First-principles data

- monolayer boron phosphide on a polar monolayer of α-In2Se3-type Ga2Se3, 2×2 on √3×√3 cells, rotated by 30°, the polar layer strained to fit, as the polar layer's dipole switches from away from boron phosphide to toward it: rev-vdW-DF2 with spin-orbit coupling (remark: not checked against measurements) change in the valence band offset (boron phosphide's edge minus the polar layer's) -0.944 eV, change in the conduction band offset (boron phosphide's edge minus the polar layer's) -1.454 eV, change in the mean electrostatic potential at boron phosphide's atoms relative to the polar layer's 0.967 V